Simulation summary

Na3TmY2S6 (C2/m) by hybrid DFT (HSE06) (remark: 4f levels left out) -> calculated least direct gap 3.65 eV
hexagonal MgSe2 (magnesium selenide) (No. 194) by hybrid DFT (HSE06) -> calculated least direct gap 0.84 eV, calculated band gap with spin-orbit coupling 0.70 eV, calculated least direct gap with spin-orbit coupling 0.70 eV
monoclinic Ca2AlTaO6 (calcium aluminum tantalum oxide) (No. 14) by DFT (r2SCAN) -> elastic constant (C11) 335 GPa, elastic constant (C12) 119 GPa, elastic constant (C13) 123 GPa, elastic constant (C22) 332 GPa, elastic constant (C23) 122 GPa, elastic constant (C33) 333 GPa
FeNi2Rh5 (I4/mmm) by DFT (r2SCAN) -> unscreened plasma energy of free electrons 5.20 eV, least unscreened plasma energy over polarisations 4.81 eV, lowest plasmon 8.75 eV, plasmonic quality −ε1/ε2 at 633 nm 0.68, sunlight absorbed by an opaque piece 24 %, daylight through a 10 nm film 12 %